Relaxed structures from a DFT study of these cases:
- a 2-atom Zn cluster on β-Si3N4(10-10) with 4.5 NH2 and 4.5 NH per nm²
- a single Zn adatom on β-Si3N4(10-10) with 4.5 NH2 and 4.5 NH per nm²
- a 3-atom Zn cluster on β-Si3N4(10-10) with 4.5 NH2 and 4.5 NH per nm²
- a 4-atom Zn cluster on β-Si3N4(10-10) with 4.5 NH2 and 4.5 NH per nm²
- a 5-atom Zn cluster on β-Si3N4(10-10) with 4.5 NH2 and 4.5 NH per nm²
- a 6-atom Zn cluster on β-Si3N4(10-10) with 4.5 NH2 and 4.5 NH per nm²

They can include metastable forms and reference structures, such as a clean host or a free molecule. Learned potentials proposed many of the starting structures, and made any amorphous part.

A slab (H30N54Si36Zn6), relaxed in PBEsol with the first 48 atoms held:
126
Lattice="11.5584 0 0 -1.5723 11.451 0 0 0 27.6" pbc="T T F"
H 10.956 0.417 2
H 8.768 2.326 2
H 6.58 4.234 2
H 4.391 6.142 2
H 2.203 8.051 2
H 0.014 9.96 2
H 4.838 0.961 3.159
H 2.649 2.87 3.159
H 0.461 4.778 3.159
H 9.831 6.686 3.159
H 7.642 8.595 3.159
H 5.454 10.504 3.159
Si 10.872 0.317 3.477
Si 8.683 2.225 3.477
Si 6.495 4.134 3.477
Si 4.306 6.042 3.477
Si 2.118 7.951 3.477
Si -0.071 9.859 3.477
N 5.232 0.477 3.956
N 9.247 0.663 3.975
N 3.044 2.386 3.956
N 7.058 2.571 3.975
N 0.855 4.294 3.956
N 4.87 4.48 3.975
N 10.225 6.203 3.956
N 2.681 6.388 3.975
N 8.037 8.111 3.956
N 0.493 8.297 3.975
N 5.848 10.02 3.956
N 9.863 10.205 3.975
N 0.355 1.511 4.179
N 9.725 3.42 4.179
N 7.536 5.328 4.179
N 5.348 7.237 4.179
N 3.159 9.145 4.179
N 0.971 11.054 4.179
Si 1.998 1.186 4.629
Si -0.19 3.095 4.629
Si 9.18 5.004 4.629
Si 6.991 6.912 4.629
Si 4.803 8.82 4.629
Si 2.614 10.729 4.629
Si 6.138 1.516 4.997
Si 3.95 3.425 4.997
Si 1.761 5.333 4.997
Si -0.427 7.242 4.997
Si 8.943 9.15 4.997
Si 6.754 11.059 4.997
N 7.258 0.606 5.957
N 5.07 2.516 5.955
N 2.88 4.423 5.952
N 0.688 6.322 5.952
N 10.063 8.239 5.955
N 7.881 10.15 5.954
N 2.123 1.277 6.367
N -0.06 3.195 6.365
N 9.296 5.091 6.358
N 7.104 6.999 6.358
N 4.915 8.904 6.361
N 2.743 10.818 6.363
Si 3.272 0.382 7.32
Si 1.085 2.306 7.321
Si 10.438 4.201 7.319
Si 8.242 6.099 7.316
Si 6.053 8.002 7.321
Si 3.875 9.914 7.327
Si 7.387 0.748 7.687
Si 5.206 2.67 7.687
Si 3.029 4.58 7.681
Si 0.83 6.47 7.678
Si 10.195 8.375 7.683
Si 8.008 10.284 7.683
N 2.474 6.162 8.147
N 9.04 0.424 8.154
N 6.848 2.335 8.166
N 4.667 4.257 8.154
N 0.281 8.051 8.152
N 9.663 9.969 8.173
N 4.165 1.455 8.328
N 2 3.361 8.311
N -0.209 5.265 8.299
N 9.148 7.176 8.293
N 6.959 9.087 8.29
N 4.768 10.997 8.322
N 0.187 1.277 8.423
N 9.552 3.173 8.416
N 7.363 5.078 8.412
N 5.173 6.991 8.428
N 2.985 8.898 8.433
N 0.807 10.794 8.405
Si 10.099 1.595 8.848
Si -0.827 11.151 8.843
Si 7.911 3.503 8.886
Si 5.733 5.41 8.907
Si 3.537 7.31 8.894
Si 1.342 9.209 8.869
H 4.525 1.003 9.17
H 2.271 2.979 9.216
H -0.313 5.173 9.311
H 9.132 7 9.304
H 6.986 8.902 9.301
H 4.994 10.643 9.26
N 9.956 1.341 10.604
N 7.875 3.237 10.606
N 5.691 5.124 10.613
N 3.463 7 10.595
N 1.077 9.026 10.581
N -0.954 11.046 10.614
H 9.029 1.759 10.87
H 0.606 8.178 10.909
H -0.33 10.255 10.904
H 1.016 0.439 11.043
H 6.927 3.43 10.966
H 4.773 5.407 10.985
H 2.536 6.921 11.011
H 10.651 1.902 11.112
H 8.498 3.899 11.091
H 6.399 5.671 11.119
H 4.057 7.597 11.182
H 1.817 9.298 11.23
Zn 8.614 10.782 11.309
Zn 9.848 6.504 11.726
Zn 7.883 8.25 11.745
Zn 5.991 9.902 11.724
Zn 9.908 8.472 13.423
Zn 7.665 9.945 13.604

A slab (H30N54Si36Zn6), relaxed in rev-vdW-DF2 with the first 48 atoms held:
126
Lattice="11.5584 0 0 -1.5723 11.451 0 0 0 27.6" pbc="T T F"
H 10.956 0.417 2
H 8.768 2.326 2
H 6.58 4.234 2
H 4.391 6.142 2
H 2.203 8.051 2
H 0.014 9.96 2
H 4.838 0.961 3.159
H 2.649 2.87 3.159
H 0.461 4.778 3.159
H 9.831 6.686 3.159
H 7.642 8.595 3.159
H 5.454 10.504 3.159
Si 10.872 0.317 3.477
Si 8.683 2.225 3.477
Si 6.495 4.134 3.477
Si 4.306 6.042 3.477
Si 2.118 7.951 3.477
Si -0.071 9.859 3.477
N 5.232 0.477 3.956
N 9.247 0.663 3.975
N 3.044 2.386 3.956
N 7.058 2.571 3.975
N 0.855 4.294 3.956
N 4.87 4.48 3.975
N 10.225 6.203 3.956
N 2.681 6.388 3.975
N 8.037 8.111 3.956
N 0.493 8.297 3.975
N 5.848 10.02 3.956
N 9.863 10.205 3.975
N 0.355 1.511 4.179
N 9.725 3.42 4.179
N 7.536 5.328 4.179
N 5.348 7.237 4.179
N 3.159 9.145 4.179
N 0.971 11.054 4.179
Si 1.998 1.186 4.629
Si -0.19 3.095 4.629
Si 9.18 5.004 4.629
Si 6.991 6.912 4.629
Si 4.803 8.82 4.629
Si 2.614 10.729 4.629
Si 6.138 1.516 4.997
Si 3.95 3.425 4.997
Si 1.761 5.333 4.997
Si -0.427 7.242 4.997
Si 8.943 9.15 4.997
Si 6.754 11.059 4.997
N 7.257 0.603 5.96
N 5.066 2.51 5.959
N 2.876 4.416 5.955
N 0.687 6.32 5.954
N 10.063 8.237 5.959
N 7.88 10.148 5.959
N 2.119 1.279 6.37
N -0.07 3.192 6.369
N 9.289 5.093 6.364
N 7.097 6.997 6.364
N 4.913 8.905 6.365
N 2.739 10.82 6.365
Si 3.269 0.385 7.327
Si 1.081 2.307 7.328
Si 10.435 4.203 7.329
Si 8.239 6.102 7.328
Si 6.051 8.006 7.332
Si 3.874 9.918 7.333
Si 7.394 0.758 7.693
Si 5.213 2.677 7.692
Si 3.035 4.587 7.684
Si 0.834 6.476 7.681
Si 10.202 8.386 7.69
Si 8.015 10.293 7.691
N 2.48 6.17 8.146
N 9.048 0.434 8.164
N 6.856 2.347 8.169
N 4.675 4.268 8.156
N 0.289 8.06 8.159
N 9.671 9.979 8.188
N 4.169 1.462 8.32
N 1.996 3.373 8.307
N -0.208 5.272 8.304
N 9.154 7.184 8.298
N 6.97 9.088 8.296
N 4.779 11.001 8.316
N 9.555 3.187 8.445
N 7.369 5.094 8.448
N 0.813 10.807 8.431
N 0.193 1.29 8.452
N 5.177 7.006 8.461
N 2.993 8.91 8.455
Si 10.103 1.605 8.875
Si 7.912 3.511 8.91
Si 5.732 5.418 8.929
Si 3.535 7.316 8.912
Si 1.347 9.219 8.886
Si -0.823 11.162 8.873
H 4.384 1.117 9.255
H 2.102 3.116 9.287
H -0.349 5.215 9.314
H 9.06 7.077 9.31
H 6.951 8.936 9.308
H 4.912 10.717 9.292
N 9.963 1.341 10.63
N 7.853 3.223 10.629
N 5.663 5.107 10.634
N 3.419 6.979 10.609
N 1.086 9.027 10.601
N -0.948 11.054 10.645
H 9.038 1.728 10.913
H 0.649 8.161 10.921
H -0.32 10.28 10.947
H 6.904 3.381 10.991
H 4.74 5.352 11.008
H 2.488 6.841 10.997
H 0.992 0.453 11.087
H 8.469 3.861 11.148
H 10.657 1.891 11.15
H 6.355 5.643 11.173
H 3.975 7.567 11.237
H 1.828 9.3 11.246
Zn 8.579 10.721 11.371
Zn 9.968 6.404 11.784
Zn 5.844 9.882 11.776
Zn 7.825 8.168 11.886
Zn 9.977 8.49 13.587
Zn 7.559 9.954 13.759
